DFT results

Compound & Space group & System & Theory & Remark & Result & observed \\
\hline
(100)-oriented Sn$_3$Se$_2$Te surface & Immm & 8.7 Å thin film & PBEsol & - & EA 3.83 eV & - \\
Al$_2$Sn & P6$_2$22 & - & PBEsol & - & ΔE$_f$ 0.15 eV per atom & - \\
Rh$_4$MgCaO$_8$ & F$\bar{4}$3m & - & PBEsol & - & hole eff. mass (directional harmonic avg.) 3.079 m₀ & - \\
ReSSe & P$\bar{3}$m1 & two-dimensional (2D) nanosheet, 4 monolayers & LDA & - & electronic density of states near the Fermi level (within about 0.2 eV) 0.604 states/eV per atom & - \\
(110)-oriented AlFe$_3$ surface & Fm$\bar{3}$m & 4.0 Å thin film & MEAM (force field) & - & E$_{surf}$ 2.08 J/m² & - \\
Si$_2$CGe & Pmm2 & neutral Ge vacancy defect (v$_\text{Ge}$) (site 3 of 3), 32-atom supercell, elemental reference states & PBEsol & doubtful & energy of formation 1.05 eV & - \\
geikielite (TiMgO$_3$) & R$\bar{3}$ & - & PBEsol & - & theoretical electronic band gap 3.59 eV & band gap 3.7 eV (geikielite) \\
(10$\bar{1}$0)-oriented dhcp Cu surface & - & 8.9 Å thin film & LDA & - & vacuum work function 5.02 eV & Cu (fcc, Fm-3m): work function 4.6 eV \\
MoTa$_3$Ge$_4$Si$_4$ & I4mm & - & PBE & doubtful & mixing energy relative to TaGeSi and MoGeSi in the I4mm structure 2.921 meV atom⁻¹ & - \\
(11$\bar{2}$0)-oriented SrBaNF surface & R3m & 7.7 Å thin film & PBE & - & EA 1.33 eV & - \\
GaAl3O6 & R-3 & (11-20) surface, 7.3 Å film & PBEsol & - & EA 4.28 eV & - \\
AlNbTiC & P$\bar{3}$m1 & neutral Nb on the Ti site (Nb$_\text{Ti}$), 32-site supercell & PBEsol & - & mean outward relaxation of the nearest neighbours around the defect 0.018 Å; greatest distance moved by any host atom 0.026 Å & - \\